Crystal & Case & Method & Remark & Result \\
\hline
zinc blende GaAs & B dopant on an As site, charge state -2 & r²SCAN & such values missed their lab check, which had only other elements; one k-point can split like atoms by about 0.3 eV & initial-state Ga 2p binding-energy shift from the perfect crystal (mean over 4 atoms 2.1 Å from the defect's centre) -1.02 eV \\
a-InGaZnO (In:Ga:Zn = 3:1:2) & O atom (neighbours Ga at 1.82 Å (which has 4 O), In at 2.13 Å (5 O), In at 2.17 Å (6 O); 2.49 Å from the defect) at interstitial H (charge -1; as H on metal; nearest metals Ga at 1.7 Å, In at 1.9 Å, Zn at 2.2 Å, Ga at 3.0 Å and In at 3.4 Å) & r2SCAN ΔSCF & not checked against measurements; a learned potential made the glass; the structure isn't a minimum in HSE06; usually not the lowest form at this charge; without the cell's charged background, about 0.2 eV higher per unit of positive charge & core-level O 1s binding-energy shift (relative to its element's mean in the defect-free film) -0.53 eV \\
SiBr4 adsorbed on Si-terminated tetragonal MoSi2(112) & - & detailed balance with unit sticking on optB88-vdW//rev-vdW-DF2 & the same calculation in rev-vdW-DF2 missed its lab check on binding energies & log10 of the desorption rate constant in s⁻¹ (200 °C) 10.3; log10 of the desorption rate constant in s⁻¹ (300 °C) 11.3; log10 of the desorption rate constant in s⁻¹ (400 °C) 12.0 \\
zinc blende GeSi & Ta dopant on a Si site & G0W0@r2SCAN + r2SCAN relaxation energies & spin-orbit coupling matters here, and is left out; less sure for a partly filled d or f shell; not converged with the cell's size; not checked against measurements & transition level above valence band (0/-1) 0.92 eV \\